Crystal & Symmetry & System & Method & Electronic density of states near the Fermi level (within about 0.4 eV) [states/eV per atom] \\
\hline
Ni$_{2}$AuIn$_{2}$ & P3m1 & cadmium atom occupying a gold lattice site (CdAu) (6-fold site), substitution level 1/6 & r²SCAN & 0.527 \\